Simulation summary

Q: What does r2SCAN+rVV10 give for Bi1 Sb1 Sr2 Zn1 in P2_1/m?
A: The electrons per atom (filled shells, Sb 5s) is 1.8, the band centre from the Fermi level (filled shells, Sb 5s) is -8.72 eV, the electrons per atom (filled shells, Sb 5p) is 4.8 and the band centre from the Fermi level (filled shells, Sb 5p) is -1.57 eV.

Q: What does r2SCAN give for NiPdGe in P-62m?
A: The electrons per atom (filled shells, Ni 3d) is 8.9, the band centre from the Fermi level (filled shells, Ni 3d) is -1.89 eV, the electrons per atom (filled shells, Pd 4d) is 9.3, the band centre from the Fermi level (filled shells, Pd 4d) is -3.48 eV, the electrons per atom (filled shells, Ge 4s) is 1.4 and the band centre from the Fermi level (filled shells, Ge 4s) is -9.68 eV.

Task: estimate the r2SCAN result for LaAl6 in P4/nbm.
Answer: electrons per atom (filled shells, La 5d) 2.5, band centre from the Fermi level (filled shells, La 5d) -2.25 eV, electrons per atom (filled shells, La 4f) 0.1, band centre from the Fermi level (filled shells, La 4f) -1.71 eV, electrons per atom (filled shells, Al 3p) 2.0 and band centre from the Fermi level (filled shells, Al 3p) -3.28 eV

Task: estimate the r2SCAN+rVV10 result for Al2 H4 O9 Si2 in Cc.
Answer: electrons per atom (filled shells, O 2p) 5.1 and band centre from the valence band top (filled shells, O 2p) -2.92 eV

Q: What does r2SCAN give for Y2RuGa6 in P-3m1?
A: The electrons per atom (filled shells, Ga 4p) is 2.1 and the band centre from the Fermi level (filled shells, Ga 4p) is -3.65 eV.

Task: estimate the r2SCAN result for Au1 Cu4 Pd1 in F-43m.
Answer: electrons per atom (filled shells, Pd 4d) 9.5, band centre from the Fermi level (filled shells, Pd 4d) -2.51 eV, electrons per atom (filled shells, Cu 3d) 9.8, band centre from the Fermi level (filled shells, Cu 3d) -2.84 eV, electrons per atom (filled shells, Au 5d) 9.7 and band centre from the Fermi level (filled shells, Au 5d) -4.59 eV

Q: What does r2SCAN+rVV10 give for La5 S4 Sb1 in Immm?
A: The electrons per atom (filled shells, La 5d) is 2.1, the electrons per atom (filled shells, La 4f) is 0.2, the band centre from the Fermi level (filled shells, La 4f) is -2.30 eV, the electrons per atom (filled shells, Sb 5s) is 1.4, the band centre from the Fermi level (filled shells, Sb 5s) is -9.33 eV and the electrons per atom (filled shells, Sb 5p) is 3.6.

Q: What does r2SCAN give for NiAgZn2 in R-3m?
A: The electrons per atom (filled shells, Ni 3d) is 9.0, the band centre from the Fermi level (filled shells, Ni 3d) is -1.55 eV, the electrons per atom (filled shells, Ag 4d) is 9.9, the band centre from the Fermi level (filled shells, Ag 4d) is -5.37 eV, the electrons per atom (filled shells, Zn 3d) is 10 and the band centre from the Fermi level (filled shells, Zn 3d) is -7.60 eV.